| Formula | Symmetry | System | Functional | Result |
|---|---|---|---|---|
| Na3Ag2Br5 | I4/mmm | - | HSEsol | calculated electronic band gap 2.58 eV |
| Pb2Lu | Cmcm, #63 | NM calculation | r2SCAN meta-GGA | ρ_calc 11.89 g/cm^3; atomisation energy per atom 3.67 eV per atom; electronic density of states at the Fermi level N(EF) 0.48 per eV per atom |